compound  system  functional  remark  activation barrier with respect to the separately adsorbed reactants [eV]
the reaction Rh(CH2CHCHCH2)(Cp)* + O* → Rh(Cp)* + CH2CHCHCH2O* on Rh(211)  -  RPBE//rev-vdW-DF2  the path may rise further; a much lower path may exist; only an estimate, as no saddle converged  1.46
*CH₂C(C)O + *O → *CHC(C)O + *OH on Mo(110)  -  optB88-vdW//rev-vdW-DF2  the same calculation in rev-vdW-DF2 missed its lab check  1.86
conversion of adsorbed Ti(N(CH₃)₂)2Cl₂ and AlI₃ species into adsorbed Ti(N(CH₃)₂)2Cl and AlClI₃ species on Al₃Ti(110) with Al termination  -  optB88-vdW//rev-vdW-DF2  the same calculation in rev-vdW-DF2 missed its lab check; the program warned about an electronic state; only an estimate, as no saddle converged; further bonds break past the saddle  1.34
the reaction Ru(chd)(CO)3* + O* → Ru(CO)3* + cyclo[CH(O)CH2CH2CHCHCH]* on Ru(10-15)  chd: 1,3-cyclohexadiene  r2SCAN+rVV10//rev-vdW-DF2  the same calculation in rev-vdW-DF2 missed its lab check; the barrier may be far too high, as the path may not begin at the reactant's lowest pose; only an estimate, as no saddle converged  2.85
the reaction N2H4* + F* → NH2NH* + HF* on W(110)  -  optB88-vdW//rev-vdW-DF2  the same calculation in rev-vdW-DF2 missed its lab check; a lower minimum lies just before the saddle  0.82
reaction SiF* + H* → HF* + Si* on Si-terminated C54-TiSi2(111)  -  optB88-vdW//rev-vdW-DF2  the same calculation in rev-vdW-DF2 missed its lab check; a lower path, on which other bonds change too, may exist  1.72
elementary step Al(CH₃)₂Cl* + ScCl₃* → Al(CH₃)₂Cl₂* + ScCl₂* on Al/Sc-terminated Al₃Sc(111)  -  r2SCAN+rVV10//rev-vdW-DF2  the same calculation in rev-vdW-DF2 missed its lab check; only an estimate, as no saddle converged  1.20
the reaction AlH(CH3)2Br* + TaBr4* → Al(CH3)2Br* + TaHBr4* on Al-terminated Al3Ta(110)  -  rev-vdW-DF2  this method missed its lab check; close to its periodic image, so may depend on the cell's size; the barrier may be too low, as DFT didn't follow the whole path; a much lower path may exist  2.08
reaction Ir(acac)* + O* → Ir* + CH3C(O)2CHC(CH3)O* on Ir(211)  acac: acetylacetonate  optB88-vdW//rev-vdW-DF2  the same calculation in rev-vdW-DF2 missed its lab check; the barrier may be too low, as DFT didn't follow the whole path; only an estimate, as no saddle converged  1.54
the reaction CH3CH2OH* + Cl* → CH3CH2O* + HCl* on Ni(111)  -  optB88-vdW//rev-vdW-DF2  the same calculation in rev-vdW-DF2 missed its lab check  1.27
Nb(CH₃O)* + H* → Nb* + CH₃OH* step on the Si-terminated (10-12) facet of NbSi₂  -  RPBE//rev-vdW-DF2  a much lower path may exist  2.65
*Co(C₂H₅)Cl + *H → *CoCl + *C₂H₆ on Co(0001)  -  r2SCAN+rVV10//rev-vdW-DF2  the same calculation in rev-vdW-DF2 missed its lab check; the saddle is only one stage's, and another may be higher; DFT didn't follow the whole path  0.95